Al3 Ti2 Zn1 (P6_3/mmc); BEEF-vdW; average DOS within approximately ±0.4 eV of the Fermi level 0.677 states/eV per atom
Ag2 Ge2 La1 Sr1 (P-3m1), neutral V_{La}, 24-atom cell; r2SCAN meta-GGA; average DOS within approximately ±0.4 eV of the Fermi level 0.511 states/eV per atom
ordered Si2.5Sn1.5C (Cm); HSE06 hybrid DFT; average DOS within approximately ±0.4 eV of the Fermi level 0.182 states/eV per atom
Mg1 N1 Sc3 (P1), S_{N} (site 2 of 2), 1 in 6; HSE06 hybrid DFT; average DOS within approximately ±0.4 eV of the Fermi level 0.581 states/eV per atom
Co3Si2Ge (P-3m1); DFT-LDA; average DOS within approximately ±0.4 eV of the Fermi level 0.801 states/eV per atom; degree of spin polarisation around E_F -21.79 %; maximum local spin moment 0.431 Bohr magnetons
lacunar spinel V4AlS8 (F-43m); HSE06 hybrid DFT; average DOS within approximately ±0.4 eV of the Fermi level 0.472 states/eV per atom
TaWGe (P31m), Zr substituting for Ta, 1 in 9; optPBE-vdW; average DOS within approximately ±0.4 eV of the Fermi level 0.474 states/eV per atom
Al2 Ce1 Ge2 (P-3m1), neutral V_{Ce}, 30-atom cell; r2SCAN meta-GGA (remark: doubtful: the cell isn't fully relaxed); average DOS within approximately ±0.4 eV of the Fermi level 0.579 states/eV per atom; degree of spin polarisation around E_F -14.07 %; total spin moment per cell 0.713 Bohr magnetons; maximum local spin moment 1.040 Bohr magnetons
As1 Pt5 Zr1 (P4/mmm); r2SCAN+D3(BJ); average DOS within approximately ±0.4 eV of the Fermi level 0.392 states/eV per atom
Hf1 N5 Ti5 (C2/m), Zr_{Ti} (site 1 of 3), 10% Zr; r2SCAN+SOC; average DOS within approximately ±0.4 eV of the Fermi level 0.453 states/eV per atom
Ti4Al3 (Cmmm), neutral Al vacancy, 28-atom cell; HISS; average DOS within approximately ±0.4 eV of the Fermi level 0.478 states/eV per atom
TaIrCo4 (F-43m), neutral Co vacancy, 24-atom cell; HSE06 hybrid DFT (remark: doubtful: the run may have ended in a false, metastable or unconverged electronic or spin state); average DOS within approximately ±0.4 eV of the Fermi level 0.314 states/eV per atom; degree of spin polarisation around E_F -43.03 %; total spin moment per cell 30.61 Bohr magnetons
SrGaSb (Pnma); r2SCAN meta-GGA; average DOS within approximately ±0.4 eV of the Fermi level 0.135 states/eV per atom
Pt1 Ti5 Zn2 (C2/m), In_{Zn}, 1 in 8; TM; average DOS within approximately ±0.4 eV of the Fermi level 1.152 states/eV per atom
MgSc2Au (P4/mmm), Ag substituting for Mg, 25% Ag; DFT-LDA; average DOS within approximately ±0.4 eV of the Fermi level 0.844 states/eV per atom
V2WRh (P4/mmm), Ru substituting for Rh, 1 in 8; AM05; average DOS within approximately ±0.4 eV of the Fermi level 1.059 states/eV per atom
ordered Hf0.125Zr0.25Ti0.625N (R3m); OFR2; average DOS within approximately ±0.4 eV of the Fermi level 0.403 states/eV per atom
Al3 Rh1 Sc2 Si2 Y1 (Amm2), neutral V_{Sc}, 36-atom cell; SCAN+rVV10; average DOS within approximately ±0.4 eV of the Fermi level 0.290 states/eV per atom
Hf1 Nb2 P1 (Cmcm), Zr_{Hf}, 1 in 6; DFT (PBEsol); average DOS within approximately ±0.4 eV of the Fermi level 0.522 states/eV per atom
Ba1 Cu1 Pt1 (P-6m2), Ni_{Pt}, 1 in 8; r2SCAN+rVV10; average DOS within approximately ±0.4 eV of the Fermi level 0.431 states/eV per atom
ZrCoSi (P21/m); DFT-LDA; average DOS within approximately ±0.4 eV of the Fermi level 0.714 states/eV per atom
C1 Ga1 N1 Ti3 (P-3m1), neutral V_{Ti} (next to 6 N), 48-atom cell; MS0; average DOS within approximately ±0.4 eV of the Fermi level 0.337 states/eV per atom
Co1 Ir1 Ta4 (P4/mcc), neutral V_{Ta}, 24-atom cell; r2SCAN+rVV10; average DOS within approximately ±0.4 eV of the Fermi level 0.844 states/eV per atom
La5AuSn2 (Pbam), Sb substituting for Sn, 12.5% Sb; r2SCAN+D3(BJ); average DOS within approximately ±0.4 eV of the Fermi level 0.914 states/eV per atom
B1 Sc3 Tl1 (R-3m), Se_{B}, 1 in 7; rev-vdW-DF2; average DOS within approximately ±0.4 eV of the Fermi level 0.813 states/eV per atom
In2 Pt3 (P6_3/mmc), Ge_{Pt}, 1 in 24; HSE06 hybrid DFT; average DOS within approximately ±0.4 eV of the Fermi level 0.215 states/eV per atom
LaScHfPt2 (I-4m2), Zr substituting for Hf, 20% Zr; HSE06 hybrid DFT; average DOS within approximately ±0.4 eV of the Fermi level 0.710 states/eV per atom
PdTl2 (I4/mcm), Li substituting for Pd, 1 in 8; DFT-LDA; average DOS within approximately ±0.4 eV of the Fermi level 0.418 states/eV per atom
Cu4 Hf3 Si2 (P-62m); DFT (PBEsol); average DOS within approximately ±0.4 eV of the Fermi level 0.341 states/eV per atom
Bi4 La3 Pt3 (I-43d), Hf_{La}, 16.7% Hf; rev-vdW-DF2; average DOS within approximately ±0.4 eV of the Fermi level 0.720 states/eV per atom
Al3 Ca3 Sn2 Zn1 (P31m), neutral V_{Al}, 27-atom cell; HSE06 hybrid DFT; average DOS within approximately ±0.4 eV of the Fermi level 0.230 states/eV per atom
hexagonal Ni3Sn, Lu_{Sn}, 1 in 6; r2SCAN+SOC; average DOS within approximately ±0.4 eV of the Fermi level 0.828 states/eV per atom